DFT results

formula & symmetry & theory & result \\
\hline
orthorhombic NbTi3Si4 & Pmmm & DFT-PBE & DOS near EF (about ±0.2 eV) 0.585 states/eV per atom \\
CuPt-ordered GaAlAs2 & - & HSE06@PBE & computed smallest direct gap 1.375 eV \\
tetragonal CoFe2Ni & P4mm & PET-OMat-S (machine-learned potential) & lowest ω_opt(Γ) (< 0 if imaginary) 118.6 1/cm \\
monoclinic Li2ScTaS4 & P2/m & PET-MAD-S 1.6 (machine-learned potential) & mean atomic volume 16.8 Å3/atom \\